{"formula": "orthorhombic Cu3InO3", "sg": "Pnna", "xc": "r²SCAN+rVV10", "energy of formation [eV per atom]": -0.94}
{"formula": "SiSe", "sg": "P21/c", "xc": "r²SCAN+rVV10", "energy of formation [eV per atom]": -0.33}